crystal & space group & case & functional & remark & result \\
\hline
PdTaNbS₄Se₂ & No. 8 & - & r²SCAN & doubtful: it includes the strain energy of another functional's geometry & E_form -0.93 eV atom⁻¹ \\
K₃Hf₂ZrTe₆ & No. 8 & - & MACE-MPA-0 (machine-learned potential) & - & volume per atom 32.1 Å³ per atom \\
Hf2ZrGa3Al6 & Fmmm & - & GGA-PBEsol & - & electronic density of states near the Fermi level (within about 0.4 eV) 0.314 states/eV per atom; isotropic shear modulus μ (Hill approximation) 87.65 GPa; Young's modulus (Voigt–Reuss–Hill average) 208.9 GPa; highest Gamma-point phonon wavenumber of the calculated cell 339.1 cm-1; formation energy referenced to the I4/mmm phases of HfGaAl₂ and ZrGaAl₂ -0.010 meV atom⁻¹; Voigt-Reuss-Hill Poisson ratio ν_VRH 0.192 \\
CsSnFBr₂ & No. 11 & - & r²SCAN & without LO-TO splitting & top zone-centre optical mode 448 cm-1 \\
V4LiCuC2 & P-6m2 & on the lattice of V4AuCuC2 & SCAN & - & electronic density of states near the Fermi level (within about 0.2 eV) 0.770 states/eV per atom \\
Na₅LiO₆ & No. 155 & - & MACE-MPA-0 (machine-learned potential) & - & highest Gamma-point phonon wavenumber of the calculated cell 760.6 cm-1 \\
D019 Ti₃In & - & - & vdW-DF & - & electronic density of states near the Fermi level (within about 0.2 eV) 0.999 states/eV per atom \\
HfZr2S2Se4 & P3m1 & - & HSE06+D3(BJ) & - & calculated smallest direct gap 1.622 eV \\
In₂Ga₄SbP₅ & No. 8 & - & LAK & doubtful: it includes the strain energy of another functional's geometry & formation energy referenced to the Cmc21 phases of InGa₂P₃ and InGa₂Sb₃ 58.93 meV atom⁻¹ \\
CaCrO4 & I41/amd & - & GGA-PBEsol & - & isotropic shear modulus μ (Hill approximation) 29.45 GPa; Young's modulus (Voigt–Reuss–Hill average) 78.44 GPa; elastic stiffness coefficient c11 143.9 GPa; elastic stiffness coefficient c12 23.26 GPa; elastic stiffness coefficient c13 47.61 GPa \\
Mg₄CuAl & No. 97 & - & DFT-LDA & - & electronic density of states near the Fermi level (within about 0.2 eV) 0.387 states/eV per atom \\
Sc₃NiGa₂Al₃ & No. 189 & - & PBEsol+DMFT & - & largest screened d-shell local moment in the paramagnetic phase 0.000 μ_B; maximum equal-time d-shell moment 0.990 μ_B; effective mass enhancement 1.023 \\
In₃GaAlSb₅ & No. 8 & - & PET-OMat-S+D3(BJ) (machine-learned potential) & - & bulk modulus 45 GPa \\
FeSi-type PtAl & - & under biaxial strain of +0.8% in the (111) plane & EAM (force field) & - & E_strain 0.604 meV atom⁻¹; mean in-plane normal stress in the tension-positive convention 0.811 GPa \\
Cs₂KInCl₆ & No. 225 & - & GGA-PBEsol & - & volume per atom 32.3 Å³ per atom \\
Ti2AgAl3 & P3m1 & - & EAM (force field) & - & softest optical mode frequency at q = 0 (negative if unstable) 36.16 cm-1 \\